Calculated properties

When a threefold-coordinated Ge with two O and one Ge neighbours and an unpaired dangling bond, near the GeO₂/Ge(001) interface (model 2) (1.1 Å into the amorphous GeO2 from interface 1, total charge 0, reaction: Ge• + HF → Ge-F + H) is calculated with RPBE (remark: one path at one site in one model; a route with other bond changes is lower; an end point may not be fully relaxed; more than one step, with one saddle converged; the path dips below its start; not checked against measurements), the forward activation energy is 1.76 eV.